Computed values

crystal & theory & surface energy γ [J/m^2] \\
\hline
rock salt tin arsenide(1 0 0) surface & r²SCAN & 0.38 \\